DFT results

PET-OMat-S (machine-learned potential) predicts that La2ScTiO6 in P4/mmm (remark: without LO-TO splitting) has an ω_max(Γ) of 707 cm-1.